{"formula": "A15 Zr3Au", "xc": "PBEsol + SOC", "ωp [eV]": 3.8, "root mean square electron velocity on the Fermi surface [×10⁶ m/s]": 0.32, "Fermi-level density of states g(EF) summed over spin [per eV per atom]": 1.09, "electron–phonon mass-enhancement parameter λ": 0.64, "λtr": 0.65, "phonon energy at 50% of the integrated transport EPC strength λtr [meV]": 14}
{"formula": "NdTl", "sg": "Pm-3m", "xc": "r2SCAN", "remark": "without LO-TO splitting", "highest-frequency Γ mode without LO–TO splitting [cm^-1]": 77}
{"formula": "CsNdZnTe3", "sg": "Cmcm", "xc": "r2SCAN+rVV10 and r2SCAN", "Fröhlich electron-phonon coupling parameter for holes": 1.74, "binding energy of the hole polaron [meV]": 29, "hole effective mass including the polaron correction [mₑ]": 0.66, "average LO phonon energy [meV]": 17}
{"formula": "lacroixite (NaAl(PO4)F)", "xc": "r2SCAN", "mean Na on-site force constant [N/m]": 75, "mean Al on-site force constant [N/m]": 336, "mean P on-site force constant [N/m]": 1033, "mean O on-site force constant [N/m]": 367, "mean F on-site force constant [N/m]": 195}